## AgF6HfNa (space group P-31c)
r2SCAN results
calculated direct gap E_g^dir: 3.70 eV
calculated band-gap energy (incl. SOC): 3.57 eV

## MnIrO4 (space group P21/c)
HSE06 results
calculated direct gap E_g^dir: 1.24 eV